When Li4Hg2SiGeO8 in Pm is calculated with DFT-PBEsol, the formation enthalpy is -1.8 eV/atom.
We ran DFT-PBEsol on YFe2 in P63/mmc (spins ferromagnetic) and found that its N(E) within ~0.4 eV of EF is 1.067 states/eV per atom, its spin polarization around the Fermi energy is -14.49 % and its maximum site-projected spin moment is 1.690 μB. Experiment gives YFe2 (MgCu2 type, Fd-3m) an ordered moment of 1.77 μB (for Fe).